DFT results

When HfMoC2 [R-3m] is calculated with r2SCAN meta-GGA, the volume is 11.3 Å³/atom.
We ran HSE06 hybrid DFT on antimony phosphate (SbPO4) [P2_1/m, no. 11] and found that its formation energy is -1.94 eV/atom.
We ran DFT (PBEsol) on Sn2Sr [P6_3/mmc, no. 194] and found that its logarithmic mean energy of the phonons that couple is 4.5 meV, its London penetration depth without defects is 90 nm, its coherence length without defects is 870 nm and its product of λ and the phonons' mean square energy is 38 meV².
When cubic perovskite potassium nickel trifluoride is calculated with r2SCAN+U, the computed band gap is 5.11 eV. As measured, KNiF3 (Pm-3m) has a band gap of 6.2 eV (cubic perovskite, approximate value).